Task: estimate the G0W0 from r2SCAN result for orthorhombic LuAP.
Answer: ΔE_g (direct minus fundamental, G0W0 from r²SCAN) 0.00 eV

Q: What does G0W0 from r2SCAN give for hexagonal La2O3 (P-3m1) (start: r²SCAN)?
A: The ΔE_g (direct minus fundamental, G0W0 from r²SCAN) is 0.15 eV.

Task: estimate the G0W0 from r2SCAN result for barium thorium sulfide (BaThS6) (Pm-3, no. 200) (start: r²SCAN).
Answer: ΔE_g (direct minus fundamental, G0W0 from r²SCAN) 0.07 eV